DFT (r2SCAN) run on AuGe₄Pt₃Sr₂ (space group #115) finished: average QTAIM charge of Sr = 1.43 e, average QTAIM charge of Pt = -1.10 e, average QTAIM charge of Au = -0.67 e, average QTAIM charge of Ge = 0.28 e
DFT (r2SCAN) run on Sr2UNpN6 (space group C2/m) finished: average QTAIM charge of Sr = 1.57 e, average QTAIM charge of U = 2.50 e, average QTAIM charge of Np = 2.41 e, average QTAIM charge of N = -1.34 e